Computed values

VFeCoSi (F-43m) by r2SCAN-L -> electronic density of states near the Fermi level (within about 0.2 eV) 0.391 states/eV per atom, Fermi velocity averaged over the Fermi surface 2.002 10⁵ m/s, spin polarisation near the Fermi level 89.71 %, maximum local spin moment 1.109 μ_B
Pt3Au2 (#166), shear strain of +3% between the [11-20] and [0001] directions by DFT (PBEsol) -> electronic density of states near the Fermi level (within about 0.2 eV) 0.987 states/eV per atom, strain energy 1.472 meV per atom, shear stress 1.006 GPa
In5Ge (#65) by BEEF-vdW -> electronic density of states near the Fermi level (within about 0.2 eV) 0.503 states/eV per atom
MgHfZn2 (Fm-3m) by DFT (PBEsol) -> electronic density of states near the Fermi level (within about 0.2 eV) 0.289 states/eV per atom, Fermi velocity averaged over the Fermi surface 5.909 10⁵ m/s, Voigt–Reuss–Hill shear modulus 52.63 GPa, E_Hill 132.8 GPa, elastic constant C11 138.2 GPa, elastic constant C12 70.43 GPa
WPtRh (#107) by HSEsol -> electronic density of states near the Fermi level (within about 0.2 eV) 0.524 states/eV per atom, Fermi velocity averaged over the Fermi surface 6.754 10⁵ m/s
PrRhSi (P4/nmm) by PBEsol+U -> electronic density of states near the Fermi level (within about 0.2 eV) 4.248 states/eV per atom, spin polarisation near the Fermi level 25.17 %, maximum local spin moment 0.488 μ_B
Ti4CuAg (#123) by HSE06 hybrid DFT -> electronic density of states near the Fermi level (within about 0.2 eV) 0.380 states/eV per atom
HfMo5Ga2 (#115) by SOGGA -> electronic density of states near the Fermi level (within about 0.2 eV) 0.576 states/eV per atom
Ta2Pd (P4/nmm), +2.25% shear strain between [001] and [100] by rMS-RPBEl -> electronic density of states near the Fermi level (within about 0.2 eV) 0.810 states/eV per atom
Y2ZrP3 (#139), biaxially strained by +1% in the (001) plane, cell otherwise fixed by HSE06 hybrid DFT -> electronic density of states near the Fermi level (within about 0.2 eV) 0.233 states/eV per atom, strain energy 3.578 meV per atom, average in-plane normal stress (+ tensile, − compressive) 2.701 GPa
Fe2Pd4CuPt (#65) by HSE06 hybrid DFT -> electronic density of states near the Fermi level (within about 0.2 eV) 0.309 states/eV per atom, spin polarisation near the Fermi level -17.67 %, maximum local spin moment 3.811 μ_B
WRe2S5Te (#156), in the unit cell of WTa2S5Te by rVV10 -> electronic density of states near the Fermi level (within about 0.2 eV) 0.614 states/eV per atom